Task: estimate the HSE06 result for Li4(O2)F2 in No. 194.
Answer: calculated band gap E_g 5.18 eV

Task: estimate the r2SCAN result for CuGe2 (331) in No. 225.
Answer: surface energy γ 0.67 J m⁻²